Calculated properties

Crystal; Symmetry; Method; EPC constant λ at an n-type doping level of 0.05 electrons/atom (r2SCAN); Logarithmic average phonon frequency ω_log at a doping of 0.05 electrons per atom in r2SCAN [meV]; Anisotropic T_c at a doping of 0.05 electrons per atom (r2SCAN) [K]; Superconducting critical temperature T_c with 0.05 added electrons per atom in r2SCAN [K]
hexagonal gallium monotelluride; -; r²SCAN; 0.41; 8.8; 0.5; 0.4
monoclinic BaCaTaN3; P21, monoclinic; r²SCAN; 0.79; 17.5; 8.7; 8.3